Simulation summary

Task: estimate the vdW-DF-C09 result for MgCdZn$_{2}$Se$_{4}$ in No. 25.
Answer: harmonic mean of the directional hole effective masses 0.310 m_0

Task: estimate the hybrid DFT (HSE06) result for TiGeO$_{4}$ in No. 4 (m/n superlattice, m = 4, n = 4).
Answer: atomic volume 19 A^3/atom

Task: estimate the hybrid DFT (HSE06) result for KNaIn$_{2}$As$_{2}$ in No. 11 (m/n superlattice, m = 2, n = 2).
Answer: E$_{f}$ -0.5 eV atom⁻¹

Q: What does PET-OMAD-S (machine-learned potential) give for V$_{6}$PdPt in No. 200 (m/n superlattice, m = 1, n = 1)?
A: The B$_{0}$ is 214 GPa.

Task: estimate the r2SCAN+rVV10 result for LaIr2AsSi in I4mm.
Answer: reflectivity at 589 nm 46.52 %, real refractive index (589 nm) 3.066, imaginary part of the refractive index at 589 nm 2.530, real refractive index (193 nm) 2.142 and imaginary part of the refractive index at 193 nm 2.092

Task: estimate the DFT (PBEsol) result for Ga$_{2}$AsSb in No. 166.
Answer: E$_{f}$ 0.0 eV atom⁻¹

Task: estimate the SevenNet-l3i5+D3(BJ) (machine-learned potential) result for InGaSe$_{3}$ in No. 160.
Answer: E$_{f}$ -0.5 eV atom⁻¹

Q: What does r2SCAN+D3(BJ) give for HfTaO$_{4}$ in No. 10?
A: The mean Hf–neighbor distance (6 nearest neighbors) is 2.085 Å.

Q: What does DFT (LDA) give for Mn$_{2}$Fe$_{4}$SnSi in No. 123 (m/n superlattice, m = 1, n = 1)?
A: The density of states within about 0.4 eV of the Fermi energy is 0.982 states/eV per atom and the largest local magnetic moment (spin contribution) is 2.677 μB.

Task: estimate the hybrid DFT (HSE06) result for HgCu2SbSe2S2 in Cm (2 + 2 superlattice) (remark: doubtful: it includes the strain energy of another functional's geometry).
Answer: E$_{f}$ -0.2 eV atom⁻¹

Q: What does LAK give for CaMgZn$_{2}$O$_{2}$S$_{2}$ in No. 156 (m/n superlattice, m = 2, n = 2)?
A: The theoretical band-gap energy is 2.7 eV.

Q: What does DFT (r2SCAN) give for W$_{6}$SnPb in No. 210 (m/n superlattice, m = 2, n = 2)?
A: The reflectivity at 589 nm is 55.95 %, the real refractive index (589 nm) is 4.657, the imaginary part of the refractive index at 589 nm is 3.208, the real refractive index (193 nm) is 1.835 and the imaginary part of the refractive index at 193 nm is 2.438.

Task: estimate the optB86b-vdW result for Ta$_{4}$MnP in No. 124.
Answer: density of states within about 0.4 eV of the Fermi energy 0.949 states/eV per atom

Task: estimate the DFT (r2SCAN) result for Hf$_{3}$Nb$_{3}$Sn$_{2}$ in No. 148 (m/n superlattice, m = 2, n = 2).
Answer: atomic volume 20 A^3/atom

Q: What does r2SCAN+rVV10 give for a 2D sheet of SnZnS$_{2}$ (bilayer, 180° twist, S on top of S)?
A: The density of states within about 0.2 eV of the Fermi energy is 0.208 states/eV per atom and the binding energy per unit area between the two layers is 0.337 J/m².

Task: estimate the DFT (PBEsol) result for Ti$_{2}$Pt in No. 139.
Answer: E$_{f}$ -0.7 eV atom⁻¹